optB88-vdW predicts that neutral interstitial C in Al2Cu3Ag2 in R3m (28-atom cell) has a D(E) averaged from about 0.4 eV below to about 0.4 eV above EF of 0.302 states/eV per atom.